We ran PBEsol on O$_{\mathrm{N}}$ (site 2 of 3) in Ti$_{4}$NbN$_{5}$ (R$\bar{3}$m) (20% O) and found that its DOS within ~0.4 eV of E$_{F}$ is 0.476 states/eV per atom.
When Hf$_{\mathrm{Zr}}$ in o-zirconium ruthenium phosphide (12.5% Hf) is calculated with PBEsol, the DOS within ~0.4 eV of E$_{F}$ is 0.545 states/eV per atom.
When Ag4OF (P2/m) is calculated with LDA, the DOS within ~0.4 eV of E$_{F}$ is 0.272 states/eV per atom.
We ran rSCAN on neutral Se$_{\mathrm{i}}$ in ZrSeTe (P3m1) (27-atom cell) and found that its DOS within ~0.4 eV of E$_{F}$ is 0.324 states/eV per atom.
When neutral Nb$_{\mathrm{i}}$ in NbPt$_{2}$Si$_{3}$ (Pmc2$_{1}$) (24-atom cell) is calculated with LDA, the DOS within ~0.4 eV of E$_{F}$ is 0.224 states/eV per atom.
We ran optB88-vdW on NiSiAs (F-43m) and found that its DOS within ~0.4 eV of E$_{F}$ is 0.513 states/eV per atom.
We ran PBE on neutral H$_{\mathrm{i}}$ in ordered TiSi$_{0.5}$Ge$_{0.5}$ (Pmmm) (32-atom cell) and found that its DOS within ~0.4 eV of E$_{F}$ is 0.632 states/eV per atom.
When NaBaIn$_{2}$GaP$_{4}$ (P$\bar{4}$2m) is calculated with PBEsol (remark: doubtful), the DOS within ~0.4 eV of E$_{F}$ is 0.108 states/eV per atom.
When C49 zirconium disilicide is calculated with PBE, the DOS within ~0.4 eV of E$_{F}$ is 0.253 states/eV per atom.
When a neutral Mg-on-Ag antisite in Mg2AgZn (Fm-3m) (32-atom cell) is calculated with PBE+D3(BJ), the DOS within ~0.4 eV of E$_{F}$ is 0.304 states/eV per atom.
We ran PBE on Ag3Cu3Sn2 (Pmm2) (under -0.75% of biaxial strain in the (100) plane (on the ordered crystal's own axes)) and found that its DOS within ~0.4 eV of E$_{F}$ is 0.242 states/eV per atom.
When ordered Ta$_{0.5}$Nb$_{0.5}$S$_{2}$ (P6$_{3}$/mmc) is calculated with LDA, the DOS within ~0.4 eV of E$_{F}$ is 0.536 states/eV per atom.
When neutral V$_{\mathrm{C}}$ in Nb$_{4}$C$_{2}$PS (P$\bar{6}$m2) (under +2.4% of biaxial strain in the (0001) plane, 32-atom cell) is calculated with PBEsol, the DOS within ~0.4 eV of E$_{F}$ is 0.393 states/eV per atom.
When Co substituting for Ru (8-fold site) in Hf3Ru2 (P-3) (1 in 12) is calculated with PBE, the DOS within ~0.4 eV of E$_{F}$ is 0.874 states/eV per atom.
We ran PBEsol on Si$_{2}$CGe (P3m1) and found that its DOS within ~0.4 eV of E$_{F}$ is 0.229 states/eV per atom.
We ran PBEsol on neutral V$_{\mathrm{Al}}$ (next to 10 Al and 2 Mo) in MoAl$_{5}$ (P$\bar{1}$) (36-atom cell) and found that its DOS within ~0.4 eV of E$_{F}$ is 0.218 states/eV per atom.